HSE06 hybrid DFT predicts that orthorhombic Ag3PdCu2Sn2 (Amm2) has a formation energy of -0.11 eV per atom.